Calculated properties

Calculations on the second transition state in the aqueous cleavage of the Ge-Ge bond of Ge(GeH3)2(OH)-GeH3 (a cluster model of germanium) by F⁻ with NH4⁺ (3 further explicit waters, etchant at 1 mol/L, its parts already together, direct path with no adduct; at this point: H transfer) with B3LYP-D4/C-PCM yield a Ge–Ge distance to the leaving group of 4.178 Å and an imaginary frequency (absolute value) of 1401 1/cm.
Calculations on the second transition state in the aqueous cleavage of the Ge-Ge bond of Ge(GeH3)(OH)2-GeH3 (a cluster model of germanium) by HF (1 further explicit water, etchant at 1 mol/L, direct path with no adduct; at this point: H transfer) with B3LYP-D4/C-PCM yield a Ge–Ge distance to the leaving group of 4.396 Å and an imaginary frequency (absolute value) of 203 1/cm.
With B3LYP-D4/C-PCM, we obtain for the intermediate in the aqueous oxidation of the Ge-Ge bond of Ge(GeH3)(OH)F-GeH3 (a cluster model of germanium) by H2O2 (3 further explicit waters, etchant at 1 mol/L, multistep oxidation; at this point: adduct) a Ge–Ge distance to the leaving group of 2.448 Å.